Computed values

TiO2(CO2) (space group R-3m) by r²SCAN+rVV10 -> net moment 0.00 μB/atom
Mn2Co4Ga (space group R-3m) by r²SCAN -> net moment 1.64 μB/atom
tetragonal HfTa3WB5O20 (space group I4_1md) by HSE06 -> net moment 0.00 μB/atom
monoclinic molybdenum aluminum boride (Mo3Al4B2) (space group P2/c) by r²SCAN (remark: the magnetic order is undecided) -> net moment 0.01 μB/atom
orthorhombic lithium samarium yttrium telluride (LiSm2YTe5) (space group Immm) by r²SCAN (remark: 4f moments left out) -> net moment 0.00 μB/atom
monoclinic indium niobium oxide (In2NbO3) (space group P2) by r²SCAN -> net moment 0.00 μB/atom
CrRuTe3 (space group C2/m) by r²SCAN+rVV10 (remark: the magnetic order is undecided) -> net moment 0.62 μB/atom
orthorhombic aluminum boride (Al3B8) (space group Immm) by r²SCAN -> net moment 0.00 μB/atom
Cd4AlPTe4 (space group P3) by r²SCAN+rVV10 -> net moment 0.00 μB/atom
MnNi4Al6 (space group Immm) by PBEsol -> net moment 0.00 μB/atom
triclinic ZnGe2(NH3)2(CH3)2SeS3 (space group P1) by HSE06 -> net moment 0.00 μB/atom
hexagonal yttrium tungsten boride (YW4B) (space group P6/mmm) by r²SCAN -> net moment 0.00 μB/atom